HSE06 predicts that Sr2Cd2P3 (C2/m, #12) has a mean separation ⟨d⟩ between strontium and its 11 closest neighbors of 3.332 angstrom.